Computed values

Calculations on a neutral Se-on-Pd antisite in PdSe2 (Pa-3) (24-atom cell, Pd-rich) with optB86b-vdW (remark: doubtful: it includes the strain energy of another functional's geometry) yield an E_form of 2.2 eV.
Calculations on a freestanding sheet of Ge2SeTe (P2_1/m) (1 layer thick) with HSE06@PBE yield a calculated lowest direct bandgap of 1.429 eV.
With PET-OMat-S (machine-learned potential), we obtain for a neutral Zn vacancy defect (Vac_Zn) (site 3 of 3) in MgZn2O3 (P2/m) (pure-element reservoirs, 48-atom supercell) an E_form of 3.7 eV.
Calculations on Td-WTe2 with optB88-vdW yield a D(E) averaged from about 0.4 eV below to about 0.4 eV above EF of 0.283 states/eV per atom.
Calculations on L12 Pt3Zn(111) surface (6.7 Å thick layer) with GGA-PBEsol yield a D(E) averaged from about 0.2 eV below to about 0.2 eV above EF of 0.988 states/eV per atom.
With DFT-LDA, we obtain for a neutral H vacancy defect (Vac_H) in fluorite-type NbH2 (24-atom supercell) a D(E) averaged from about 0.4 eV below to about 0.4 eV above EF of 0.357 states/eV per atom.
With GGA-PBEsol, we obtain for SiGe5(100) surface (I-4m2) (8.0 Å layer with hydrogen surface passivation) a calculated lowest direct bandgap of 1.100 eV.
With r2SCAN meta-GGA, we obtain for C substituting for N in wurtzite InN (P63mc) (25% C) a unit-cell edge length a of 3.545 Å, a unit-cell parameter c of 5.868 Å, a mean dopant–neighbour distance over the 4 closest atoms of 2.215 Å and a volume change per atom of 2.056 %.
With r2SCAN meta-GGA, we obtain for TaVO5 (P2_1/m) a unit-cell edge length a of 3.930 Å, a lattice parameter b of 3.714 Å, a unit-cell parameter c of 12.36 Å, a D_calc of 5.741 g/cm3, a mean nearest-neighbor separation of 1.784 Å and a β (conventional cell) of 90.14 °.
Calculations on In4AlGa3Sb8 (I-4m2) with PET-MAD-S 1.6+D3(BJ) (machine-learned potential) yield a speed of sound (longitudinal, polycrystalline) of 3.757 km s⁻¹, a vt (polycrystal) of 2.063 km s⁻¹ and an elastic Debye temperature θD of 217.0 K.
Calculations on GeHfN2O (Cm) with MACE-MPA-0+D3(BJ) (machine-learned potential) yield an isotropic shear modulus μ (Hill approximation) of 43.59 GPa, a VRH Young's modulus of 111.4 GPa, a maximum zone-centre vibrational frequency of the computational cell of 773.9 cm⁻¹, a ν_VRH of 0.278, a speed of sound (longitudinal, polycrystalline) of 4.720 km s⁻¹ and a vt (polycrystal) of 2.618 km s⁻¹.
With HSE06 hybrid DFT, we obtain for CsRbNi2Cl6 (P-6m2) a highest spin moment of any atom of 1.648 μB.
Calculations on a freestanding sheet of Hg2GeO4 (Fddd) (layer count 2) with PBE+D3(BJ) yield an ionization energy of 6.7 eV.
With DFT-LDA, we obtain for a freestanding sheet of tolbachite (CuCl2) (C2/m) (layer count 2) an E_vac − EF of 6.8 eV.
With GGA-PBE, we obtain for Li2AgSn(110) surface (Fm-3m) (6.7 Å thick layer) (remark: doubtful: it includes the strain energy of another functional's geometry) a surface formation energy of 0.7 J/m².
With PBE+D3(BJ), we obtain for a freestanding sheet of Bi3SbSe2Te4 (Cm) (1 layer thick) a calculated band-gap energy of 0.9 eV.